[optB88-vdW//rev-vdW-DF2] reaction Rh(MeCp)(chd)* → Rh(chd)* + (MeCp)* on Rh(111) precovered with 5.7 NH per nm², 1.57 nm² cell, chd: 1,3-cyclohexadiene (remark: the same calculation in rev-vdW-DF2 missed its lab check on clean surfaces' barriers; the barrier may be far too high, as the path may not begin at the reactant's lowest pose; the clean surface's value is doubtful; DFT didn't follow the whole path; it binds differently on the clean surface): transition-state destabilization relative to the clean surface, both energies referenced to the gas (positive = less stable) = 1.41 eV
[r2SCAN+rVV10//rev-vdW-DF2] bond scission step Al(CH3)2Cl* → Al(CH3)2* + Cl* on the Al/Ir-terminated (110) facet of IrAl decorated with Al adatoms at 3.9 nm⁻², 1.02 nm² surface supercell (remark: the same calculation in rev-vdW-DF2 missed its lab check on clean surfaces' barriers; the clean surface's value is doubtful): transition-state destabilization relative to the clean surface, both energies referenced to the gas (positive = less stable) = 0.14 eV
[r2SCAN+rVV10//rev-vdW-DF2] HCHO* → HCO* + H* on Ru(0001) precovered with 1.3 hfac nm⁻², 1.59 nm² cell, hfac: hexafluoroacetylacetonate (remark: the same calculation in rev-vdW-DF2 missed its lab check on clean surfaces' barriers; the clean surface's cell may differ in width): transition-state destabilization relative to the clean surface, both energies referenced to the gas (positive = less stable) = -0.05 eV
[optB88-vdW//rev-vdW-DF2] reaction Ir(C2H4)2(Cp)* → Ir(C2H4)(Cp)* + C2H4* on Ir(111) precovered with 1.9 (Cp) per nm², 1.61 nm² surface supercell (remark: the same calculation in rev-vdW-DF2 missed its lab check on clean surfaces' barriers; the layer has a lower arrangement that the search missed; the barrier may be too high, as the path starts above the reactants' lowest state; it binds differently on the clean surface; the clean surface's value is doubtful): transition-state destabilization relative to the clean surface, both energies referenced to the gas (positive = less stable) = 0.05 eV
[rev-vdW-DF2] splitting of adsorbed H2 into 2 adsorbed hydrogen atoms on the molybdenum (321) surface bearing 2.4 acetylacetonate groups per square nanometer, 1.67 nm² cell, acac: acetylacetonate (remark: this method missed its lab check on clean surfaces' barriers; the clean surface's cell may differ in width): transition-state destabilization relative to the clean surface, both energies referenced to the gas (positive = less stable) = 0.08 eV
[optB88-vdW//rev-vdW-DF2] reaction Rh(Cp)* → Rh(cyclo[CCHCHCHCH])* + H* on Al/Rh-terminated RhAl(110) precovered with 3.0 Cl per nm², 1.01 nm² surface supercell (remark: the same calculation in rev-vdW-DF2 missed its lab check on clean surfaces' barriers; it binds differently on the clean surface): transition-state destabilization relative to the clean surface, both energies referenced to the gas (positive = less stable) = 0.07 eV
[RPBE//rev-vdW-DF2] reaction Al(CH3)3* → Al(CH3)2* + CH3* on Al-terminated γ-TiAl(110) precovered with 8.8 CH3 per nm², 1.37 nm² surface supercell (remark: the layer has a lower arrangement that the search missed; the saddle has no imaginary mode on a rigid slab; the surface itself rearranges; the layer rearranges into a higher form than its reference, and a lower one may exist; the search may have missed a lower arrangement of the layer; may include a further rebuilding of the surface; the layer is metastable; it binds differently on the clean surface): transition-state destabilization relative to the clean surface, both energies referenced to the gas (positive = less stable) = 4.16 eV
[optB88-vdW//rev-vdW-DF2] chlorine loss from adsorbed TiCl4 (TiCl4* → TiCl3* + Cl*) on the Si-terminated C54-TiSi2(111) slab carrying 3.7 preadsorbed N(CH3)2/nm², 1.36 nm² surface supercell (remark: the same calculation in rev-vdW-DF2 missed its lab check on clean surfaces' barriers; the surface itself rearranges; the layer rearranges into a higher form than its reference, and a lower one may exist; it binds differently on the clean surface): transition-state destabilization relative to the clean surface, both energies referenced to the gas (positive = less stable) = 0.96 eV
[optB88-vdW//rev-vdW-DF2] reaction Cu(P(CH3)3)(Cp)* → Cu(P(CH3)3)* + (Cp)* on Al-terminated θ-CuAl2(001) precovered with 3.3 (Cp) per nm², 1.83 nm² surface supercell (remark: the same calculation in rev-vdW-DF2 missed its lab check on clean surfaces' barriers; the barrier may be far too high, as the path may not begin at the reactant's lowest pose; the surface itself rearranges; the layer rearranges into a higher form than its reference, and a lower one may exist; the search may have missed a lower arrangement of the layer; it binds differently on the clean surface): transition-state destabilization relative to the clean surface, both energies referenced to the gas (positive = less stable) = 1.28 eV
[r2SCAN+rVV10//rev-vdW-DF2] reaction SiH3CH3* → CH3* + SiH3* on Si-terminated CoSi2(111) precovered with 3.4 (EtCp) per nm², 1.49 nm² surface supercell (remark: the same calculation in rev-vdW-DF2 missed its lab check on clean surfaces' barriers; the layer has a lower arrangement that the search missed; only an estimate, as no saddle converged; the clean surface's cell may differ in width): transition-state destabilization relative to the clean surface, both energies referenced to the gas (positive = less stable) = 1.64 eV
[optB88-vdW//rev-vdW-DF2] splitting of Ir(CH2CHCH)* into Ir* and CH2CHCH* on Si-terminated IrSi(011), indexed with b < a < c, precovered by 15.3 Si per square nanometre, 1.57 nm² surface supercell (remark: the same calculation in rev-vdW-DF2 missed its lab check on clean surfaces' barriers; the surface itself rearranges; the layer is metastable; the barrier may be too low, as DFT didn't follow the whole path): transition-state destabilization relative to the clean surface, both energies referenced to the gas (positive = less stable) = -2.08 eV
[RPBE//rev-vdW-DF2] TaI5* → TaI4* + I* on H-precovered, Al-terminated Al3Ta(110) (17.2 H/nm²), 1.4 nm² surface supercell (remark: the surface itself rearranges; the search may have missed a lower arrangement of the layer; may include a further rebuilding of the surface; it binds differently on the clean surface): transition-state destabilization relative to the clean surface, both energies referenced to the gas (positive = less stable) = 0.66 eV
[r2SCAN+rVV10//rev-vdW-DF2] the reaction Ru(C6H6)(chd)* → Ru(cyclo[CCHCHCHCHCH])(chd)* + H* on Al-terminated RuAl(100) precovered with 22.3 Ru per nm², 1.61 nm² cell, chd: 1,3-cyclohexadiene (remark: the same calculation in rev-vdW-DF2 missed its lab check on clean surfaces' barriers; the barrier may be far too high, as the path may not begin at the reactant's lowest pose; the program warned about an electronic state; the search may have missed a lower arrangement of the layer; a lower path, on which other bonds change too, may exist; the barrier may be too low, as DFT didn't follow the whole path; it binds differently on the clean surface): transition-state destabilization relative to the clean surface, both energies referenced to the gas (positive = less stable) = -5.68 eV
[rev-vdW-DF2] SiH3Cl* → SiH3* + Cl* on Br-precovered, Si-terminated tetragonal WSi2(112) (6.4 Br/nm²), 1.24 nm² surface supercell (remark: this method missed its lab check on clean surfaces' barriers; the layer has a lower arrangement that the search missed; the surface itself rearranges; the layer rearranges into a higher form than its reference, and a lower one may exist; it binds differently on the clean surface): transition-state destabilization relative to the clean surface, both energies referenced to the gas (positive = less stable) = 1.44 eV
[optB88-vdW//rev-vdW-DF2] the reaction SiHCl3* → SiHCl2* + Cl* on Ru/Si-terminated CsCl-type RuSi(110) precovered with 7.2 Cl per nm², 0.97 nm² cell (remark: the same calculation in rev-vdW-DF2 missed its lab check on clean surfaces' barriers; the surface itself rearranges; the layer rearranges into a higher form than its reference, and a lower one may exist; DFT didn't follow the whole path; it binds differently on the clean surface; the clean surface's value is doubtful): transition-state destabilization relative to the clean surface, both energies referenced to the gas (positive = less stable) = 0.94 eV
[optB88-vdW//rev-vdW-DF2] surface reaction SiH3N(CH3)2(a) → N(CH3)2(a) + SiH3(a) on Si-terminated NbSi2(10-12) with Cl preadsorbed at 9.1 atoms nm⁻², 1.53 nm² surface supercell (remark: the same calculation in rev-vdW-DF2 missed its lab check on clean surfaces' barriers; the layer has a lower arrangement that the search missed; the surface itself rearranges; the layer rearranges into a higher form than its reference, and a lower one may exist; the search may have missed a lower arrangement of the layer; may include a further rebuilding of the surface; it binds differently on the clean surface): transition-state destabilization relative to the clean surface, both energies referenced to the gas (positive = less stable) = 2.08 eV
[rev-vdW-DF2] reaction Si2Cl6* → 2 SiCl3* on Si-terminated tetragonal MoSi2(112) precovered with 3.2 N(CH3)2 per nm², 1.24 nm² surface supercell (remark: this method missed its lab check on clean surfaces' barriers; the clean surface's value is doubtful; DFT didn't follow the whole path; further bonds break past the saddle): transition-state destabilization relative to the clean surface, both energies referenced to the gas (positive = less stable) = 1.16 eV
[optB88-vdW//rev-vdW-DF2] the reaction Ni(CO)* → Ni* + CO* on Si-terminated NiSi2(111) precovered with 15.6 Ni per nm², 1.15 nm² cell (remark: the same calculation in rev-vdW-DF2 missed its lab check on clean surfaces' barriers; the clean surface's value is doubtful): transition-state destabilization relative to the clean surface, both energies referenced to the gas (positive = less stable) = 0.13 eV
[optB88-vdW//rev-vdW-DF2] reaction SiH3CH3* → CH3* + SiH3* on Ni/Si-terminated NiSi(111) precovered with 1.9 Me-amd per nm², 1.54 nm² cell, Me-amd: N,N'-dimethylacetamidinate (remark: the same calculation in rev-vdW-DF2 missed its lab check on clean surfaces' barriers; the barrier may be too high, as the path starts above the reactants' lowest state; the layer rearranges into a higher form than its reference, and a lower one may exist; the search may have missed a lower arrangement of the layer; the clean surface was searched harder than the layer; only an estimate, as no saddle converged; the clean surface's cell may differ in width; it binds differently on the clean surface): transition-state destabilization relative to the clean surface, both energies referenced to the gas (positive = less stable) = 0.45 eV
[RPBE//rev-vdW-DF2] the reaction SiH2Cl2* → SiHCl2* + H* on Si-terminated Mo3Si(110) precovered with 17.0 O per nm², 1.35 nm² cell (remark: the layer has a lower arrangement that the search missed; the barrier may be too high, as the path starts above the reactants' lowest state; the surface itself rearranges; counts from the reactant's rearranged layer; the top may be too high, as its layer is in a higher form than the reactant's; the search may have missed a lower arrangement of the layer; may include a further rebuilding of the surface; it binds differently on the clean surface): transition-state destabilization relative to the clean surface, both energies referenced to the gas (positive = less stable) = 8.06 eV
[rev-vdW-DF2] reaction SiH3CH3* → CH3* + SiH3* on Si-terminated PtSi(011) (axes b < a < c) precovered with 5.1 F per nm², 1.58 nm² surface supercell (remark: this method missed its lab check on clean surfaces' barriers; it binds differently on the clean surface): transition-state destabilization relative to the clean surface, both energies referenced to the gas (positive = less stable) = 0.77 eV
[optB88-vdW//rev-vdW-DF2] TiI4* + Al* → TiI3* + AlI* step on Al-terminated Al3Ti(110) bearing an Al precoverage of 17.1 atoms per nm², 1.4 nm² surface supercell (remark: the same calculation in rev-vdW-DF2 missed its lab check on clean surfaces' barriers; the surface itself rearranges; only an estimate, as no saddle converged): transition-state destabilization relative to the clean surface, both energies referenced to the gas (positive = less stable) = 0.52 eV
[rev-vdW-DF2] the reaction CoH(PF3)4* → Co(PF3)4* + H* on Co/Si-terminated CoSi(100) precovered with 2.6 N(CH3)2 per nm², 1.56 nm² cell (remark: this method missed its lab check on clean surfaces' barriers; the clean surface's value is doubtful): transition-state destabilization relative to the clean surface, both energies referenced to the gas (positive = less stable) = 0.32 eV
[r2SCAN+rVV10//rev-vdW-DF2] transfer of one hydrogen atom from AlH(CH3)2* to the surface, leaving Al(CH3)2*, on Al/Sc-terminated Al3Sc(111) with Sc preadsorbed at an areal density of 10.3 nm⁻², 1.16 nm² surface supercell (remark: the same calculation in rev-vdW-DF2 missed its lab check on clean surfaces' barriers; may include the slab's own magnetism; the clean surface was searched harder than the layer; the clean surface's value is doubtful): transition-state destabilization relative to the clean surface, both energies referenced to the gas (positive = less stable) = -0.89 eV
[optB88-vdW//rev-vdW-DF2] reaction Co(CO)3(NO)* → Co(CO)2(NO)* + CO* on the Al/Co termination of CoAl(110) precovered by CH3CH(CH2)CH3 at 2.2 per nm², 0.91 nm² surface supercell (remark: the same calculation in rev-vdW-DF2 missed its lab check on clean surfaces' barriers; the saddle is mainly another motion than the bond's breaking; the clean surface's value is doubtful; it binds differently on the clean surface): transition-state destabilization relative to the clean surface, both energies referenced to the gas (positive = less stable) = -0.30 eV
[rev-vdW-DF2] reaction SiHCl3* → SiCl3* + H* on Ni-terminated δ-Ni2Si(100) (b < a < c) with 22.9 Ni per nm² preadsorbed, 1.05 nm² surface supercell (remark: this method missed its lab check on clean surfaces' barriers; the saddle is mainly another motion than the bond's breaking; it binds differently on the clean surface): transition-state destabilization relative to the clean surface, both energies referenced to the gas (positive = less stable) = 0.56 eV
[rev-vdW-DF2] bond scission RhCl(CO)* → RhCl* + CO* on Si-terminated MnP-structure RhSi(011) (b < a < c) bearing 15.2 Si per nm², 1.58 nm² surface supercell (remark: this method missed its lab check on clean surfaces' barriers; the barrier may be too high, as the path starts above the reactants' lowest state; the clean surface was searched harder than the layer; the clean surface's value is doubtful): transition-state destabilization relative to the clean surface, both energies referenced to the gas (positive = less stable) = -0.24 eV